Computed values

1. I4/mmm In(101) on Cmcm KCuO$_2$(010): r2SCAN+rVV10 with HSE06 band edges (remark: this method failed a lab check: a barrier's change between two metals on one substrate) Φ$_{Bn}$ 0.690 eV, Φ$_{Bp}$ 2.25 eV